Simulation summary

When ordered Al0.5Ga0.5N (Pmc2_1) is calculated with DFT-PBEsol, the energy of mixing from GaN and AlN in the P63mc structure is 4.076 meV/atom.